Simulation summary

crystal; symmetry; case; functional; volume [Å³ per atom]
FeCo2Pt; #47; -; EAM (force field); 11.8
Pb4MnS2Te3; #12; ε_biax = +2% in the (001) plane; CHGNet 0.3.0 (machine-learned potential); 31.3
ordered Mg0.75Zn0.25O; #166; [11-20] axis strained uniaxially by -0.5%; PBE+D3(BJ); 9.4
AlIn5N6; P31m; -; PBE; 15.0